r2SCAN run on VPt2 in contact with InGaAs2(001) finished: specific interface energy γi = 0.98 J/m2
r2SCAN run on OsO2 in contact with SiGe(001) finished: specific interface energy γi = -2.37 J/m2
r2SCAN run on Nb in contact with InAlP2(001) finished: specific interface energy γi = -0.27 J/m2
r2SCAN run on ZrBi in contact with AlN(000-1) finished: specific interface energy γi = 1.80 J/m2